Relaxed structures from a DFT study of Ti on In's site at the In core of the 30° Shockley partial in InP (F-43m)

They can include metastable forms and reference structures, such as a clean host or a free molecule. Learned potentials proposed many of the starting structures, and made any amorphous part.

The defect in the dipole's cell (In287P288Ti, charge -1, net moment 1.5 μB), relaxed in r2SCAN:
576
Lattice="22.3452 -20.4671 0.9988 21.172 20.4671 -0.9253 0 0 16.707" pbc="T T T"
P 13.004 9.794 -0.403
In 27.552 7.213 -0.261
P 27.515 9.77 -0.259
In 15.433 10.634 -0.273
In 29.909 10.641 -0.345
P 17.896 6.389 -0.225
P 25.144 6.373 -0.197
In 20.315 7.227 -0.191
P 20.285 9.783 -0.206
In 22.698 10.628 -0.204
P 15.465 13.195 -0.247
P 22.699 13.185 -0.163
In 17.889 14.044 -0.171
In 25.106 14.034 -0.199
In 25.222 3.817 -0.135
P 17.963 16.602 -0.078
P 25.131 16.589 -0.114
In 20.387 17.469 -0.056
In 15.861 0.442 0.037
In 22.95 0.414 0.03
P 13.523 -0.48 0.142
In 20.706 -2.984 0.174
In 13.55 -3.035 0.295
In 28.016 -2.951 0.25
P 30.528 -7.224 0.396
P 32.969 -3.731 0.387
In 11.178 -6.567 0.484
In 32.945 -6.311 0.491
P 11.227 -4.052 0.496
P 8.739 -7.285 0.619
In 6.348 -3.006 0.739
In 35.409 -2.924 0.851
P 6.394 -0.443 0.875
In 4.06 0.469 0.995
P 42.958 -0.44 1.099
In 40.563 0.424 1.164
P 4.406 3.004 1.245
P 35.582 -0.387 1.261
In 6.859 3.833 1.307
P 6.921 6.391 1.421
In 35.914 3.882 1.508
P 9.975 -0.638 1.639
P 35.964 6.434 1.551
In 9.36 7.209 1.619
P 11.892 2.922 1.72
P 33.507 3.123 1.673
In 31.145 7.279 1.691
P 31.13 9.826 1.725
In 11.794 10.677 1.668
In 14.303 3.826 1.847
P 14.243 6.385 1.766
P 28.769 6.359 1.812
P 16.653 9.788 1.826
In 26.313 10.623 1.836
P 31.157 -0.486 1.944
In 28.844 3.791 1.854
P 21.526 6.377 1.904
In 16.668 7.229 1.853
In 23.938 7.222 1.891
P 23.904 9.779 1.882
In 19.073 10.633 1.881
P 19.091 13.192 1.92
P 26.306 13.18 1.874
In 21.506 14.044 1.935
P 19.186 2.976 1.957
P 26.433 2.965 1.953
In 21.599 3.821 1.97
P 21.566 16.602 2.029
In 23.977 17.468 2.001
P 24.187 -0.441 2.113
In 12.246 0.411 2.145
In 19.352 0.426 2.136
In 26.592 0.409 2.064
In 21.934 -16.619 2.247
P 16.951 -0.427 2.187
P 19.528 -17.483 2.293
P 22.004 -14.061 2.334
In 24.42 -13.21 2.341
In 21.997 -6.391 2.341
P 21.933 -3.836 2.266
In 17.104 -2.98 2.3
In 24.347 -2.991 2.275
In 33.432 0.646 2.284
In 17.196 -13.195 2.393
P 24.444 -10.651 2.373
P 17.201 -10.64 2.424
In 19.609 -9.794 2.374
In 26.865 -9.807 2.419
P 19.585 -7.238 2.358
P 26.855 -7.248 2.389
In 14.753 -6.406 2.447
P 14.711 -3.85 2.408
P 29.233 -3.845 2.37
In 31.654 -2.958 2.428
In 29.278 -6.398 2.466
In 9.964 -3.102 2.48
P 31.726 -10.682 2.564
In 12.374 -9.823 2.562
P 12.358 -7.272 2.607
P 34.161 -7.214 2.605
In 7.534 -6.437 2.715
In 36.595 -6.396 2.829
P 7.561 -3.886 2.778
In 7.826 0.429 2.808
P 36.656 -3.836 2.919
In 39.102 -3.006 3.016
P 2.973 -0.439 3.102
P 39.35 -0.454 3.228
In 0.584 0.435 3.16
In 36.955 0.38 3.323
P 8.134 2.93 3.378
P 37.093 2.961 3.559
In 10.593 3.726 3.749
P 10.584 6.311 3.729
In 34.771 7.266 3.658
In 32.371 3.984 3.791
P 32.342 6.512 3.786
In 13 7.216 3.837
P 13.005 9.79 3.777
In 29.926 10.653 3.826
In 27.562 7.22 3.902
P 27.527 9.78 3.91
In 15.43 10.64 3.905
P 15.454 13.204 3.931
P 15.527 2.972 3.974
P 30.031 2.959 3.955
In 17.954 3.817 4.03
In 25.224 3.819 4.032
P 17.888 6.375 3.954
P 25.153 6.376 3.975
In 20.308 7.222 3.987
P 20.286 9.781 3.97
In 22.7 10.632 3.973
P 22.715 13.192 4.013
In 17.879 14.044 4.01
In 25.125 14.049 3.977
In 30.101 0.38 4.117
P 22.82 2.97 4.064
P 17.942 16.602 4.112
P 25.191 16.612 4.061
In 20.363 17.465 4.125
P 27.715 -0.459 4.209
P 20.588 -0.437 4.211
In 15.662 0.426 4.238
In 22.983 0.419 4.192
P 23.128 -17.474 4.334
In 25.549 -16.612 4.34
In 20.722 -2.989 4.349
In 18.313 -16.629 4.388
P 25.627 -14.055 4.434
In 20.793 -13.21 4.427
P 23.206 -7.245 4.438
In 18.379 -6.395 4.449
P 18.32 -3.841 4.382
P 25.562 -3.849 4.385
In 27.982 -2.999 4.428
P 13.224 -0.436 4.369
P 18.385 -14.066 4.468
In 28.053 -13.209 4.502
P 20.811 -10.65 4.461
P 28.09 -10.647 4.519
In 16.001 -9.801 4.524
In 23.225 -9.802 4.457
P 15.976 -7.249 4.518
In 25.626 -6.404 4.466
In 13.478 -2.986 4.475
P 13.601 -10.657 4.618
In 30.518 -9.796 4.633
P 30.531 -7.224 4.574
P 32.991 -3.736 4.563
In 11.115 -6.361 4.669
In 32.952 -6.319 4.668
P 11.06 -3.77 4.69
P 8.733 -7.261 4.794
In 6.435 -3 4.908
In 35.456 -2.97 5.02
P 6.737 -0.44 5.001
In 4.293 0.428 5.137
In 33.557 0.639 5.107
P 42.873 -0.442 5.287
In 40.48 0.428 5.362
P 4.444 2.983 5.411
P 35.814 -0.463 5.457
In 6.883 3.817 5.463
P 6.932 6.38 5.585
In 35.947 3.891 5.666
P 35.974 6.44 5.734
P 33.56 3.092 5.841
In 9.365 7.208 5.788
In 11.794 10.676 5.845
P 11.843 2.886 5.927
P 14.23 6.363 5.949
In 31.139 7.294 5.894
P 31.128 9.838 5.908
In 14.274 3.797 6.038
In 28.812 3.828 6.021
P 28.757 6.387 5.993
In 16.657 7.218 6.029
P 16.649 9.78 6
In 26.313 10.614 6.008
P 19.194 2.975 6.13
P 26.416 2.969 6.131
In 21.606 3.819 6.145
P 21.529 6.375 6.079
In 23.941 7.218 6.064
P 23.904 9.775 6.057
In 19.071 10.627 6.056
P 19.093 13.187 6.092
P 26.301 13.17 6.055
In 21.508 14.044 6.106
P 31.456 -0.391 6.186
P 21.573 16.603 6.193
In 23.983 17.477 6.158
P 16.971 -0.436 6.285
P 24.144 -0.447 6.311
In 19.366 0.425 6.273
In 26.532 0.415 6.282
In 21.918 -16.617 6.426
P 19.507 -17.48 6.468
P 21.997 -14.058 6.51
In 24.412 -13.2 6.519
P 24.444 -10.643 6.548
P 19.581 -7.238 6.543
In 21.993 -6.395 6.523
P 14.711 -3.858 6.535
P 21.924 -3.841 6.453
P 29.256 -3.818 6.54
In 17.103 -2.988 6.457
In 24.337 -2.997 6.458
In 17.204 -13.192 6.57
P 17.202 -10.638 6.609
In 19.61 -9.794 6.556
In 26.868 -9.798 6.599
P 26.864 -7.238 6.565
In 14.759 -6.412 6.604
In 29.289 -6.38 6.643
In 31.678 -2.915 6.585
In 12.102 0.4 6.565
P 31.728 -10.684 6.739
In 12.375 -9.826 6.699
P 12.36 -7.277 6.697
P 34.159 -7.217 6.787
In 7.528 -6.453 6.903
In 9.928 -3.099 6.918
In 36.593 -6.398 7.019
P 7.53 -3.906 6.998
P 36.644 -3.84 7.128
In 39.083 -2.992 7.206
P 3.001 -0.427 7.189
In 7.684 0.448 7.233
In 0.604 0.436 7.274
P 39.296 -0.438 7.452
In 36.902 0.457 7.584
P 8.09 2.967 7.58
P 9.933 -0.629 7.747
P 37.094 3.01 7.751
In 34.76 7.279 7.834
In 10.563 3.746 7.943
In 32.364 3.893 7.938
P 10.575 6.326 7.909
P 32.354 6.449 7.952
In 12.995 7.222 8.015
P 13.003 9.796 7.956
In 29.91 10.641 8.008
P 15.559 2.976 8.147
P 29.996 3 8.121
P 17.897 6.388 8.129
In 27.549 7.217 8.091
P 20.286 9.782 8.147
P 27.515 9.774 8.092
In 15.433 10.634 8.081
In 22.699 10.627 8.149
P 15.464 13.197 8.107
In 30.171 0.454 8.221
P 22.813 2.966 8.248
In 17.972 3.835 8.202
In 25.219 3.817 8.219
P 25.143 6.373 8.156
In 20.316 7.226 8.163
P 22.699 13.184 8.19
In 17.888 14.044 8.183
In 25.106 14.033 8.152
P 25.131 16.589 8.239
P 17.962 16.602 8.277
In 20.386 17.47 8.298
P 20.537 -0.433 8.4
P 27.78 -0.436 8.352
In 15.863 0.442 8.393
In 22.941 0.413 8.388
P 23.135 -17.475 8.498
In 25.558 -16.614 8.498
In 20.703 -2.985 8.528
P 13.524 -0.48 8.496
In 18.325 -16.619 8.575
P 18.391 -14.059 8.649
P 25.63 -14.057 8.599
In 20.798 -13.206 8.608
P 20.818 -10.647 8.639
In 23.231 -9.798 8.637
P 23.215 -7.241 8.614
In 18.363 -6.39 8.629
In 25.634 -6.395 8.642
P 18.296 -3.833 8.562
P 25.576 -3.839 8.559
In 13.551 -3.034 8.649
In 27.995 -2.98 8.598
In 28.06 -13.221 8.668
P 28.091 -10.655 8.693
In 15.985 -9.796 8.702
P 15.956 -7.239 8.699
P 32.972 -3.737 8.738
P 13.575 -10.631 8.796
In 30.517 -9.799 8.808
P 30.528 -7.226 8.751
In 11.179 -6.567 8.837
In 32.946 -6.317 8.847
P 11.228 -4.051 8.849
P 8.739 -7.284 8.972
In 6.348 -3.006 9.092
In 35.415 -2.924 9.205
P 6.393 -0.443 9.228
In 4.059 0.469 9.347
P 42.956 -0.438 9.45
In 40.56 0.425 9.512
P 35.616 -0.391 9.622
P 4.405 3.004 9.598
In 6.859 3.834 9.661
P 6.921 6.392 9.775
In 35.924 3.887 9.864
P 35.969 6.438 9.906
P 9.975 -0.638 9.994
P 33.519 3.127 10.033
In 9.36 7.21 9.973
In 31.148 7.283 10.047
In 11.792 10.684 10.026
P 11.893 2.923 10.073
P 14.244 6.385 10.12
P 31.132 9.83 10.079
In 14.303 3.826 10.201
In 28.826 3.828 10.236
P 28.763 6.388 10.173
In 16.669 7.23 10.207
In 23.938 7.221 10.246
P 16.653 9.788 10.179
P 23.905 9.778 10.235
In 19.074 10.633 10.235
In 26.313 10.624 10.189
P 26.306 13.181 10.227
P 31.257 -0.444 10.346
P 19.188 2.975 10.312
P 26.429 2.97 10.311
In 21.601 3.82 10.327
P 21.527 6.376 10.259
P 19.091 13.192 10.274
In 21.506 14.045 10.288
In 26.581 0.416 10.438
P 21.566 16.603 10.382
In 23.977 17.468 10.354
P 16.955 -0.426 10.544
P 24.181 -0.441 10.473
In 12.246 0.412 10.499
In 19.357 0.426 10.498
P 19.527 -17.482 10.645
In 21.933 -16.619 10.6
P 21.931 -3.836 10.621
In 24.345 -2.992 10.632
P 22.005 -14.061 10.687
In 17.2 -13.193 10.747
In 24.421 -13.21 10.694
P 24.445 -10.65 10.726
In 19.61 -9.793 10.729
P 19.585 -7.237 10.712
P 26.856 -7.246 10.742
In 21.997 -6.391 10.695
P 29.232 -3.835 10.719
In 17.105 -2.98 10.656
In 33.507 0.662 10.681
P 17.202 -10.638 10.778
In 26.866 -9.805 10.773
In 14.755 -6.405 10.801
In 29.278 -6.391 10.82
P 14.712 -3.848 10.763
In 9.964 -3.102 10.834
In 31.649 -2.94 10.762
P 31.726 -10.68 10.919
In 12.376 -9.82 10.917
P 12.359 -7.27 10.961
P 34.157 -7.204 10.968
In 7.534 -6.436 11.068
P 7.561 -3.885 11.131
In 36.595 -6.395 11.185
In 7.825 0.429 11.161
P 36.654 -3.836 11.276
In 39.101 -3.006 11.372
P 2.971 -0.439 11.454
In 0.582 0.436 11.512
P 39.368 -0.457 11.586
In 36.979 0.379 11.691
P 8.134 2.93 11.732
P 37.098 2.962 11.916
In 34.775 7.269 12.012
In 10.593 3.726 12.102
P 10.584 6.312 12.083
P 32.346 6.516 12.14
P 13.005 9.792 12.13
In 32.379 3.987 12.151
In 13 7.217 12.19
In 29.927 10.656 12.179
P 15.528 2.972 12.327
P 30.033 2.98 12.311
P 17.889 6.376 12.307
P 25.154 6.378 12.331
In 20.308 7.222 12.341
In 27.558 7.234 12.265
P 20.287 9.781 12.324
P 27.526 9.79 12.268
In 15.431 10.64 12.258
In 22.701 10.633 12.327
P 15.454 13.204 12.285
In 25.125 14.05 12.331
P 22.822 2.97 12.423
In 17.955 3.818 12.384
In 25.225 3.82 12.395
P 22.715 13.193 12.366
In 17.879 14.044 12.364
P 25.191 16.612 12.414
In 30.13 0.403 12.486
P 17.942 16.601 12.466
In 20.363 17.465 12.479
P 20.602 -0.434 12.573
P 27.742 -0.446 12.564
In 15.662 0.426 12.592
In 23.002 0.419 12.564
P 23.128 -17.473 12.687
In 18.316 -16.627 12.743
In 25.549 -16.611 12.693
P 18.324 -3.838 12.737
P 25.569 -3.842 12.739
In 20.727 -2.986 12.706
P 13.224 -0.436 12.723
P 18.389 -14.064 12.823
P 25.628 -14.053 12.787
In 20.796 -13.208 12.781
P 20.814 -10.647 12.815
In 23.228 -9.798 12.811
P 23.21 -7.24 12.791
In 18.382 -6.392 12.804
In 25.63 -6.397 12.82
In 13.479 -2.986 12.829
In 27.989 -2.987 12.784
In 28.054 -13.206 12.855
P 28.092 -10.642 12.873
In 16.004 -9.798 12.878
P 15.979 -7.247 12.872
P 30.532 -7.214 12.928
P 32.975 -3.697 12.925
P 13.604 -10.654 12.972
In 30.519 -9.789 12.987
In 11.115 -6.36 13.023
In 32.946 -6.289 13.028
P 11.061 -3.769 13.043
P 8.734 -7.258 13.147
In 6.434 -2.999 13.261
In 35.453 -2.964 13.377
P 6.736 -0.44 13.354
In 4.292 0.428 13.49
In 33.591 0.644 13.48
P 42.878 -0.442 13.643
In 40.488 0.43 13.722
P 35.845 -0.466 13.825
P 4.443 2.984 13.764
In 6.883 3.818 13.816
P 6.933 6.381 13.938
In 35.951 3.895 14.023
P 35.979 6.444 14.088
In 9.365 7.21 14.141
P 33.567 3.103 14.204
In 31.14 7.299 14.246
In 11.793 10.682 14.196
P 11.842 2.886 14.28
P 14.23 6.362 14.301
P 28.76 6.391 14.348
P 31.129 9.842 14.261
In 14.273 3.796 14.39
In 28.825 3.832 14.392
P 21.528 6.376 14.433
In 16.657 7.218 14.382
In 23.94 7.22 14.419
P 16.649 9.78 14.353
P 23.903 9.776 14.411
In 19.071 10.627 14.41
In 26.312 10.618 14.367
P 19.094 13.187 14.445
P 26.3 13.173 14.41
P 19.194 2.976 14.484
P 26.427 2.972 14.488
In 21.606 3.821 14.501
In 21.509 14.044 14.459
P 21.574 16.603 14.546
In 23.984 17.477 14.511
P 16.973 -0.435 14.638
P 31.463 -0.297 14.607
In 19.368 0.426 14.627
P 24.194 -0.435 14.678
In 26.599 0.421 14.667
P 19.509 -17.479 14.824
In 21.92 -16.615 14.78
P 21.936 -3.833 14.808
In 17.104 -2.987 14.811
In 24.351 -2.988 14.816
P 22 -14.056 14.864
In 17.208 -13.188 14.924
In 24.415 -13.197 14.873
P 24.448 -10.638 14.902
In 19.614 -9.79 14.91
P 19.587 -7.234 14.897
P 26.871 -7.229 14.919
In 21.999 -6.389 14.877
P 14.712 -3.857 14.889
P 29.266 -3.8 14.895
In 12.101 0.4 14.918
P 17.206 -10.634 14.963
In 26.871 -9.791 14.953
In 14.76 -6.411 14.958
In 29.294 -6.363 14.996
In 31.674 -2.85 14.958
P 31.728 -10.682 15.092
In 12.376 -9.825 15.053
P 12.361 -7.276 15.051
P 34.157 -7.209 15.137
In 7.528 -6.452 15.257
In 9.928 -3.099 15.271
In 36.592 -6.397 15.374
P 7.529 -3.905 15.352
P 36.643 -3.84 15.483
P 3.003 -0.427 15.543
In 39.082 -2.992 15.561
In 0.606 0.436 15.63
In 7.683 0.448 15.586
P 39.304 -0.439 15.812
P 8.09 2.967 15.933
In 36.91 0.454 15.951
P 9.933 -0.629 16.099
P 37.096 3.009 16.108
In 34.757 7.275 16.186
In 10.562 3.746 16.296
In 32.34 3.888 16.288
P 10.575 6.326 16.262
P 32.349 6.447 16.303
In 12.996 7.221 16.366
P 30.003 2.896 16.454
P 15.557 2.976 16.5
Ti 30.236 0.438 16.601
P 22.815 2.968 16.601
In 17.97 3.836 16.555
P 27.917 -0.391 16.734
P 20.544 -0.432 16.75
P 23.136 -17.475 16.852
In 18.327 -16.618 16.931
In 25.559 -16.614 16.852
P 18.298 -3.832 16.914
P 25.595 -3.825 16.915
P 18.393 -14.058 17.003
P 25.631 -14.056 16.952
In 20.8 -13.203 16.961
In 28.06 -13.22 17.021
P 28.092 -10.654 17.046
P 20.821 -10.644 16.993
In 23.235 -9.792 16.99
P 23.223 -7.234 16.968
In 18.364 -6.389 16.982
In 25.642 -6.384 16.996
P 13.574 -10.634 17.149
In 15.984 -9.797 17.055
P 15.957 -7.24 17.052
In 30.518 -9.798 17.161
